When PbCu₂S₃ (Cmc2₁) is calculated with r²SCAN, the magnetic moment is 0.00 μB per atom.

When Ag₃MoSe₄ (P4̄3m) is calculated with r²SCAN+rVV10, the magnetic moment is 0.12 μB per atom.

We ran r²SCAN+rVV10 on KCdGeAs₂ (P1̄) and found that its magnetic moment is 0.00 μB per atom.

When Sr4V4O11 (Pm) is calculated with HSE, the magnetic moment is 0.00 μB per atom.

We ran r²SCAN on In₃CrO₆ (Ia3̄) and found that its magnetic moment is 0.00 μB per atom.

We ran r²SCAN on Er₃ZrN₄ (Cmmm) (remark: 4f moments left out) and found that its magnetic moment is 0.00 μB per atom.

When CaPbTe2 (R-3m) is calculated with r²SCAN+rVV10, the magnetic moment is 0.00 μB per atom.

We ran r²SCAN+U on Rb₂NiO₂ (I4/mmm) and found that its magnetic moment is 0.00 μB per atom.

When ScCo₃SiC (P6/mmm) is calculated with r²SCAN, the magnetic moment is 0.00 μB per atom.

When Na₂Pb₃S₄ (C2/c) is calculated with r²SCANh, the magnetic moment is 0.00 μB per atom.

We ran r²SCAN on cubic CsClO4 (F-43m) and found that its magnetic moment is 0.00 μB per atom.

We ran r²SCAN on Co₆Sn₂B (Fm3̄m) and found that its magnetic moment is 0.00 μB per atom.

We ran r²SCAN on LiSrCl₃ (R3c) and found that its magnetic moment is 0.00 μB per atom.

We ran r²SCAN+rVV10 on Cs2PbCl6 (Fm-3m) and found that its magnetic moment is 0.00 μB per atom.

When TiAsTe (Immm) is calculated with r²SCAN, the magnetic moment is 0.00 μB per atom.

When La2Mo2O7 (Pnnm) is calculated with r²SCAN+U, the magnetic moment is 0.00 μB per atom.

When Ti4O5 (I4/m) is calculated with r²SCAN+U, the magnetic moment is 0.00 μB per atom.

We ran r²SCAN+rVV10 on InGaAsP (Cc) and found that its magnetic moment is 0.00 μB per atom.

We ran r²SCAN on Ba₃Sr₄O₇ (R3̄m) and found that its magnetic moment is 0.00 μB per atom.

When K₂Sn₂S₅ (C2/c) is calculated with r²SCAN+rVV10, the magnetic moment is 0.00 μB per atom.

We ran r²SCAN on In₂MoO₄(TeO₃)₂ (P2₁/c) and found that its magnetic moment is 0.00 μB per atom.

When La2Au17 (R-3m) is calculated with r²SCAN, the magnetic moment is 0.00 μB per atom.

We ran r²SCAN0 on ScGeTe4 (C2/m) and found that its magnetic moment is 0.00 μB per atom.

When Ba3NiTa2O9 (P-3m1) is calculated with HSE (remark: the magnetic order is undecided), the magnetic moment is 0.00 μB per atom.

We ran PBE0 on SmCrTeO6 (P-31c) (remark: 4f moments left out) and found that its magnetic moment is 0.00 μB per atom.

We ran r²SCAN on RuSn (P2₁3) and found that its magnetic moment is 0.00 μB per atom.

We ran r²SCAN+rVV10 on MgCd₃Te₄ (Amm2) and found that its magnetic moment is 0.00 μB per atom.

When NdTiBi₃ (Pbcm) is calculated with r²SCAN+rVV10 (remark: 4f moments left out), the magnetic moment is 0.00 μB per atom.

We ran r²SCAN on Ba₂Ru₃O₁₀ (C2/m) and found that its magnetic moment is 0.00 μB per atom.

We ran r²SCAN+U on TlMnF₄ (C2/c) (remark: the magnetic order is undecided) and found that its magnetic moment is 0.67 μB per atom.

When Li4TiO4 (Cmcm) is calculated with r²SCAN, the magnetic moment is 0.00 μB per atom.

We ran r²SCAN on double perovskite Sr₂CaMoO₆ and found that its magnetic moment is 0.00 μB per atom.